crystal  space group  method  elastic shear modulus [GPa]  Young's modulus (Y) [GPa]
PtSiS  R3  r2SCAN+rVV10  93  235
Sc₂W₃O₁₂ (scandium tungstate)  #60  r²SCAN  25  61
Cs2AlTi2BO8  I-42d  r²SCAN  42  112
ThIrH  #187  r²SCAN  35  96